Simulation summary

Task: estimate the r²SCAN result for Cs2CoF6 [Fm-3m].
Answer: formation enthalpy -2.58 eV atom⁻¹